Mn2Ge (P-62m), (11-21) surface, ending in 2 Ge over 2 Mn; r²SCAN; work function Φ 4.44 eV
rock-salt LaSb (Fm-3m), (100) facet, top layer LaSb, then LaSb; r2SCAN+rVV10; work function Φ 3.92 eV
Pd8In2Se (P4/mmm), (100) facet, top layer Pd3In2, then Pd5Se; r²SCAN; work function Φ 4.28 eV
AuNbS2 (P-6m2), (10-10) facet, top layer Nb, then AuS2; r²SCAN; work function Φ 3.72 eV
LaPd4Sb (Cmmm), (001) facet, top layer LaPd2, then Pd2Sb; r²SCAN; work function Φ 3.99 eV
Ti8ON7 (Fm-3m), (311) facet, top layer 2 Ti (out of 3 Ti), then 4 N; r²SCAN; work function Φ 3.65 eV
Ni3Pt (P4/mmm), (001) facet, top layer Ni, then Ni and Ni; r²SCAN; work function Φ 4.79 eV
YFeNi4 (Cmmm), (001) facet, top layer FeNi2, then YNi2; r²SCAN; work function Φ 4.55 eV
C49 HfSi2 (Cmcm), (010) surface, ending in Si over Hf; r²SCAN; work function Φ 4.25 eV; vs measured: HfSi2 (Cmcm): work function = 4.51 eV (298 K)
ErAsTe (Pnma), (102) surface, ending in As over Te, Te, As and Er; r²SCAN; work function Φ 4.53 eV
half-Heusler DyNiBi, (111) facet, top layer Bi, then Ni; r²SCAN; work function Φ 4.80 eV
RbHg2 (Imma), (011) facet, top layer Hg, then Hg and Rb; r²SCAN; work function Φ 2.67 eV